Calculated properties

BaFeP2O8 (space group C2/m, No. 12) by r²SCAN => mean spins with what they induce (Fe) 3.99 μB
MoNpC2 (space group Pnma, No. 62) by r²SCAN => nearest neighbours (Mo–C) 2.11 Å, nearest neighbours (Np–C) 2.41 Å
Na2Ni2FeO6 (space group C2/m) by r²SCAN+U => mean Bader basin volume (Na) 8.0 Å³, mean Bader basin volume (Ni) 7.7 Å³, mean Bader basin volume (Fe) 6.9 Å³, mean Bader basin volume (O) 13.4 Å³
Pd3Si (space group C2/m, No. 12) by r²SCAN => resistivity times mean free path along worst axis 51.7 ×10⁻¹⁶ Ω m²
MnKAsCl6 (space group P312, No. 149) by r²SCAN+U+rVV10 => electron density of states mass 2.5 m_e, effective density of conduction states at 300 K 1e+20 per cm³, distance to the next conduction band of its spin 0.03 eV, hole mass 26 m_e, hole density of states mass 19 m_e, effective density of valence states at 300 K 2e+21 per cm³
Cu4Mg3Y2 (space group C2/m, No. 12) by r²SCAN => electrons per atom (filled shells, Y 4d) 2.5, band centre from the Fermi level (filled shells, Y 4d) -1.92 eV, electrons per atom (filled shells, Cu 3d) 9.8, band centre from the Fermi level (filled shells, Cu 3d) -3.30 eV
Ta2LaO5N (space group P21, No. 4) by r²SCAN => shear modulus 90.7 GPa, Young's modulus 233 GPa, Poisson ratio 0.28, density 8.37 g/cm³, hydrostatic bulk modulus 176 GPa, universal anisotropy index 0.35
Ag3SbI2Cl6 (space group C2/m, No. 12) by r²SCAN+rVV10 => mean Bader basin volume (Ag) 21.3 Å³, mean Bader basin volume (Sb) 13.1 Å³, mean Bader basin volume (I) 41.6 Å³, mean Bader basin volume (Cl) 27.2 Å³
LaSbS2Br2 (space group P21/c, No. 14) by r²SCAN+rVV10 => electron mass (at 26° from the normal to the bc plane) 2.1 m_e, electron mass (at 2° from [10−1]) 2.8 m_e, electron mass (along b) 5.4 m_e
LaRh2Ga (space group Pmmn) by r²SCAN => interband ε2 (0.5 eV) 35, interband ε2 (0.75 eV) 25, interband ε2 (1 eV) 30, interband ε2 (1.25 eV) 32, interband ε2 (1.5 eV) 28, interband ε2 (2 eV) 25
AlFeMn2 (space group Pmm2, No. 25) by r²SCAN => mean Bader basin volume (Mn) 13.7 Å³, mean Bader basin volume (Fe) 16.2 Å³, mean Bader basin volume (Al) 9.6 Å³
Ga4Pt3IrCa2 (space group P-4m2, No. 115) by r²SCAN => states at Fermi level with spin-orbit coupling 0.35 per eV per atom
Hf2PdZn (space group P4/mmm) by r²SCAN => plasma frequency 4.43 eV, rms Fermi velocity 4.18 ×10⁵ m/s, resistivity times mean free path 11.1 ×10⁻¹⁶ Ω m², lowest plasma frequency 4.32 eV, highest plasma frequency 4.63 eV, resistivity times mean free path along best axis 10.0 ×10⁻¹⁶ Ω m²
PmBa2SbO6 (space group Fm-3m, No. 225) by r²SCAN => volume 15.7 Å³ per atom
Ru2TaY (space group Fm-3m, No. 225) by r²SCAN => states at the Fermi level 0.14 per eV per atom
Ti4GeC2S (space group P-6m2, No. 187) by r²SCAN => field gradient Vzz (S) 2.53 ×10²¹ V/m², field gradient's asymmetry (S) 0.00, quadrupole coupling size (S) 4.24 MHz, highest NQR line (S) 2.12 MHz
Cu3SrO4 (space group Pm-3n, No. 223) by r²SCAN => distance to the next valence band of its spin 0.08 eV
Zn(OH)2 (space group P212121) by r²SCAN => elastic constant (C44) 20.1 GPa, elastic constant (C55) 25.5 GPa, elastic constant (C66) 17.0 GPa
Ga2Ni8Si (space group C2/m, No. 12) by r²SCAN => absorption of a small sphere in water (400 to 700 nm) 23 μm²/μm³, absorption of a small sphere in water (700 to 1350 nm) 4.6 μm²/μm³
RhRuNiV (space group Pmmm, No. 47) by r²SCAN => field gradient Vzz (Rh) 3.99 ×10²¹ V/m², field gradient's asymmetry (Rh) 0.18
Ba2SbO2SI (space group P21/m, No. 11) by r²SCAN+rVV10 => hole mass (at 10° from [10−1]) 1.0 m_e, hole mass (at 8° from [101]) 3.3 m_e, hole mass (along b) 5.3 m_e
C13H10Cl2N2PdS (space group P-1) by r²SCAN+rVV10 => nearest neighbours (H–C) 1.08 Å, nearest neighbours (N–N) 1.28 Å, nearest neighbours (N–C) 1.37 Å, nearest neighbours (C–C) 1.38 Å, nearest neighbours (C–Cl) 1.73 Å, nearest neighbours (C–S) 1.78 Å
CuCo2Br6 (space group C2/c) by r²SCAN+U+rVV10 => calculated least direct gap 0.72 eV
AlCa2GeP (space group P21/m, No. 11) by r²SCAN shifted to the HSE06 gap => refractive index at 589 nm (along b) 3.97, refractive index at 589 nm (at 40° from c) 4.07, refractive index at 589 nm (at 44° from a) 4.18
MgCeN2 (space group Pnma, No. 62) by r²SCAN => field gradient Vzz (Ce) -11.0 ×10²¹ V/m², field gradient's asymmetry (Ce) 0.23, field gradient Vzz (Mg) -1.03 ×10²¹ V/m², field gradient's asymmetry (Mg) 0.56, quadrupole coupling size (Mg) 4.97 MHz, highest NQR line (Mg) 1.41 MHz
AuTi2B2 (space group Cmmm, No. 65) by r²SCAN => interband ε2 (3 eV) 12, interband ε2 (5 eV) 9.2
Li3UNp2S6 (space group C2/m) by HSE => calculated least direct gap 0.77 eV
Ti2ReHg (space group P4/mmm) by r²SCAN => interband ε2 (3 eV) 23, interband ε2 (5 eV) 13
Rh3Ca3Si2 (space group Pnma, No. 62) by r²SCAN => volume 19.8 Å³ per atom
LaMnAgGe2 (space group I-4m2) by r²SCAN with spin–orbit coupling => magnetic anisotropy constant -0.47 MJ/m³, magnetic anisotropy energy -0.30 meV per magnetic atom, spin magnetisation 0.46 T
cubic nickel diselenide by HSE => calculated least direct gap 1.60 eV
Cu2Na2Se3 (space group C2/m, No. 12) by r²SCAN => permittivity at 633 nm (ε1) 1.3, permittivity at 633 nm (ε2) 2.7